Simulation summary

r2SCAN run on monoclinic AlGa2In2P4Sb (Pm, no. 6) finished: ΔE_mix vs. R3m In4AlP4Sb and R3m Ga4AlP4Sb = 14.52 meV atom⁻¹